Calculated properties

- TiGeSi4N8 [F-43m, #216]: PBEsol (remark: without LO-TO splitting) highest zone-center phonon frequency 951 cm-1
- TiAsCl [P3m1, #156], -0.5% biaxial strain parallel to (0001): PBE+D3(BJ) (remark: without LO-TO splitting) highest zone-center phonon frequency 321 cm-1
- Cu2NiSn [Amm2, #38]: PET-OMat-S (machine-learned potential) (remark: without LO-TO splitting) highest zone-center phonon frequency 230 cm-1
- GeSi2N4 [R3m, #160]: PBEsol (remark: without LO-TO splitting) highest zone-center phonon frequency 931 cm-1